[r2SCAN+rVV10] (01-11) hexagonal La2O3 surface: E_vac − E_VBM = 5.04 eV
[DFT (r2SCAN)] BeSe (space group R3m), (11-20) surface: E_vac − E_VBM = 6.31 eV
[DFT (r2SCAN)] low quartz (SiO2), (10-11)-oriented surface: E_vac − E_VBM = 8.31 eV; vs experiment: SiO2 (amorphous): ionisation energy 9.4 eV
[DFT (r2SCAN)] (01-12) Ba1 S2 Zn1 surface (space group P3121, #152): E_vac − E_VBM = 5.36 eV
[DFT (r2SCAN)] (111) Ag4 O4 Si1 surface (space group P42/n, #86): E_vac − E_VBM = 6.10 eV
[DFT (r2SCAN)] (010) Cu1 Ga1 Se3 Zn1 surface (space group Cm, #8): E_vac − E_VBM = 5.28 eV
[DFT (r2SCAN)] KSrSiTe3 (space group Cmce), (010) surface: E_vac − E_VBM = 4.73 eV
[DFT (r2SCAN)] Nd2O2Se (space group P-3m1), (01-11) surface (remark: 4f levels left out): E_vac − E_VBM = 4.85 eV
[DFT (r2SCAN)] MgAlO(BO3) (space group Pnma), (210) surface: E_vac − E_VBM = 6.37 eV
[r2SCAN+rVV10] (0001) Cs3 La1 S6 Sn1 Th1 surface (space group P6322, #182): E_vac − E_VBM = 1.67 eV
[DFT (r2SCAN)] (10-11) Br12 Cr1 Zr6 surface (space group R-3, #148), NSP calculation: E_vac − E_VBM = 4.80 eV
[r2SCAN+U+rVV10] (10-10) Cu1 O3 Si1 surface (space group P63/m, #176): E_vac − E_VBM = 6.89 eV
[r2SCAN+rVV10] MgAl2Te4 (space group I-42m), (001) surface: E_vac − E_VBM = 5.12 eV
[DFT (r2SCAN)] LuF3 (space group P-3c1), (0001) surface: E_vac − E_VBM = 9.25 eV
[DFT (r2SCAN)] (11-20) Mg2 Mo3 O8 surface (space group P63mc, #186): E_vac − E_VBM = 5.83 eV
[DFT (r2SCAN)] (111) N4 Ti1 Zr2 surface (space group P2/m, #10): E_vac − E_VBM = 4.35 eV
[DFT (r2SCAN)] Co7AlO12 (space group R-3), (10-11) surface, no spin: E_vac − E_VBM = 5.62 eV
[r2SCAN+rVV10] Sr2CaO3 (space group C2/m), (131) surface: E_vac − E_VBM = 3.87 eV
[DFT (r2SCAN)] (100) Ca1 O5 Si1 Ti1 surface (space group C2/c, #15): E_vac − E_VBM = 6.90 eV
[vdW-DF-cx] ThTe3 (space group P21/m), (001) surface: E_vac − E_VBM = 5.56 eV
[DFT (r2SCAN)] (101) AgTiO2F perovskite surface: E_vac − E_VBM = 6.70 eV
[DFT (r2SCAN)] (210) Al1 Ba1 O6 Sr1 Ta1 surface (space group P4/nmm, #129): E_vac − E_VBM = 5.21 eV
[r2SCAN+rVV10] brannerite-type MgV2O6 (space group C2/m), (001) surface: E_vac − E_VBM = 7.38 eV
[DFT (r2SCAN)] (10-14) In1 Na1 S2 surface (space group R-3m, #166): E_vac − E_VBM = 5.62 eV
[r2SCAN+rVV10] (110) Al1 O4 Sb1 surface (space group Pna21, #33): E_vac − E_VBM = 7.55 eV
[DFT (r2SCAN)] SrPa2O6 (space group Immm), (031) surface: E_vac − E_VBM = 6.30 eV
[r2SCAN+rVV10] (001) I3 O1 Pa1 surface (space group C2/m, #12): E_vac − E_VBM = 6.50 eV
[DFT (r2SCAN)] (111) O6 Si2 Sn1 surface (space group C2/c, #15): E_vac − E_VBM = 7.78 eV
[DFT (r2SCAN)] (0001) Mo1 O12 Sc6 surface (space group R-3, #148): E_vac − E_VBM = 6.98 eV
[r2SCAN+rVV10] (11-20) Hf1 N2 Sn1 surface (space group R3m, #160): E_vac − E_VBM = 4.45 eV
[DFT (r2SCAN)] K4Bi3SbO12 (space group P-1), (111) surface: E_vac − E_VBM = 4.48 eV
[DFT (r2SCAN)] (010) K1 O2 Sb1 surface (space group C2/c, #15): E_vac − E_VBM = 4.02 eV